First-principles data

## alpha-quartz silicon dioxide, As_O, total magnetic moment 0 μB for q = +3 and 1 μB for q = +2
HISS results
remark: it has rearranged away from the named sites; an unsure charge correction; a lower state was found; this method missed its lab check
charge-state transition level (+3/+2) referenced to the VBM: 1.83 eV
charge-state transition level (+3/+2) under the CBM: 7.15 eV

## pristine Ru(0001), reaction Ru(tmm)(CO)3 → Ru(tmm)(CO)2* + CO* (Ru(tmm)(CO)3 = tricarbonyl(trimethylenemethane)ruthenium) at a full inhibitor layer of N,N-dimethylaniline (bound by PhNMe2 → C8H10N* + ½ H2; 1.9 per nm²), less one molecule per cell,, 1.57 nm² periodic slab, gas held at 10 Pa
transition-state theory on r2SCAN+rVV10 results
remark: not checked against measurements; with estimated vibrations
log10 of net reaction events per site per second at 150 °C, disregarding competing reactions: 4.2
log10 of net reaction events per site per second at 250 °C, disregarding competing reactions: 4.2
log10 of net reaction events per site per second at 350 °C, disregarding competing reactions: 4.1

## bare Cu(111), ordered monolayer of the amine C18H39N (R-NH2 → RNH2*, R = octadecyl), 4.55 molecules per nm², 1 per cell
r2SCAN+rVV10 on rev-vdW-DF2 geometries results
remark: not checked against measurements
average reaction energy per adsorbate (uncoated surface and gas as reference, negative = favourable): -2.18 eV
work function of the bare surface: 4.96 eV

## cleavage of the ZrCl₂(O₂CH)–Cl bond in gas-phase ZrCl₃(O₂CH)
PBE0-D3(BJ)//ωB97X-D3(BJ) results
remark: not checked against measurements
energy required to break the bond at T = 0 K: 4.65 eV

## unsupported (101) nanosheet comprising 5 cationic layers of t-HfO₂ (P42/nmc), planes indexed in a 3.6 × 3.6 × 5.2 Å lattice, strained by +1.5% along both in-plane axes, bare surfaces
r2SCAN+rVV10 results
remark: not checked against measurements; it may have no barrier to the lower form; only metastable; the k-mesh can miss a band edge
electron affinity measured from the bulk EC to the mean of the two surface vacuum levels: 2.54 eV

## β-silicon nitride, Be_Si
DFT (r2SCAN) results
distance between Be and its nearest neighbor N in the 0 charge state: 1.72 angstrom
off-center displacement of Be (charge state 0): 0.01 angstrom
distance between Be and its nearest neighbor N in the -1 charge state: 1.71 angstrom
off-center displacement of Be (charge state -1): 0.07 angstrom
distance between Be and its nearest neighbor N in the -2 charge state: 1.73 angstrom
off-center displacement of Be (charge state -2): 0.01 angstrom

## amorphous InGaZnO_x (In/Ga/Zn molar ratio 4/2/3), Zn atom (with a share of the trapped electrons; neighbours O at 1.94, 2.07 and 2.08 Å; nearest metal In at 2.78 Å; 2.22 Å from the defect) at an O vacancy holding one H (charge -1; as H on metal; the missing O was bonded to 2 In and 2 Zn; nearest metals In at 2.1 Å, Zn at 2.2 Å, Zn at 2.3 Å, In at 2.4 Å and In at 2.8 Å)
r2SCAN ΔSCF results
remark: not checked against measurements; a learned potential made the glass; it may ionize in a larger cell; metals trap two of the electrons, and in HSE06 such forms are almost never as stable as charge +1; without the cell's charged background, about 0.2 eV higher per unit of positive charge
Zn 2p XPS binding energy shift vs. the mean over Zn atoms in the defect-free film: -0.31 eV

## AlN(101̄0) with 1 ML of NH₂ on Al and 1 ML of H on N (1 ML = one per top-layer atom of that element), Al atom (in C4H10AlO; bonded to O and C, and to 2 N of the surface) of the adsorbed product of the step N-H* + AlMe2(OiPr) → N-AlMe(OiPr)* + CH4, surface coverage 1.08 nm⁻²
r2SCAN ΔSCF on r2SCAN+rVV10 geometries results
remark: its lab check passed, but had no case like this; its calibration, in a metal, may not carry over; the product may have lower forms
EB(Al 2p3/2) (adsorbate-free surface E_vac = 0, calibrated to one experimental line): 77.58 eV